formula & symmetry & system & lab value & functional & remark & result \\
\hline
Ta2NiGe & P21/m & - & - & HISS+SOC & - & calculated band gap 0.0 eV \\
Ti₃Ru₄Al & - & slab cut parallel to the (100) plane, about 9 Å thick ({110} on the underlying cubic axes), with Ag for the outermost Al & - & DFT-r2SCAN & doubtful & average DOS within approximately ±0.2 eV of the Fermi level 0.738 states/eV per atom \\
Ca₄FeMn₂C₅ & C2/m & - & - & DFT-HSE06 & - & calculated band gap 0.0 eV \\
CuIn5 & I4/mcm & Pt substituting for Cu, 1 in 4 & - & DFT-PBEsol & - & average DOS within approximately ±0.4 eV of the Fermi level 0.347 states/eV per atom \\
Pd₂₀Ag₃Au & I4/mmm & - & - & PET-OMat-S (machine-learned potential) & - & transverse wave speed c_T in a polycrystalline solid 1.849 km/s; Debye temperature from elastic constants 248.0 K \\
bismuth orthoborate & P2₁/c & Sb_Bi, 1 in 8 & - & DFT-r2SCAN & - & calculated maximum gap around the Fermi energy 3.652 eV; calculated ε(lowest unoccupied) − ε(highest occupied) 3.652 eV \\
zinc silicate & I-42d & Ag_Si, 1 in 8 & undoped Zn2SiO4 (willemite, R-3): band gap = 5.4 eV & HISS & doubtful & calculated maximum gap around the Fermi energy 2.685 eV \\
(110)-oriented Ta₂Ru₃IrAl₂ surface & P4mm & 10.8 Å film & - & HISS & - & calculated band gap 0.0 eV \\
(11-20)-oriented GaPbIO₆ surface & P312 & 7.8 Å film & - & r²SCAN+rVV10 & - & CBM depth below vacuum 5.2 eV \\
ScRh₃B₄ & P6₃/m & V_Rh⁰, 32-atom cell, from the pure elements & - & r²SCAN+SOC & doubtful: it includes the strain energy of another functional's geometry & E_form 3.4 eV \\
Sr2Rh5Ge4 & Fmmm & Al substituting for Ge, 1 in 12 & - & DFT-PBEsol & - & average DOS within approximately ±0.4 eV of the Fermi level 0.375 states/eV per atom \\
(100)-oriented Ga₂BN₃ surface & Imm2 & 7.4 Å film & - & HSE12s & doubtful: it includes the strain energy of another functional's geometry & surface energy 1.5 J/m2 \\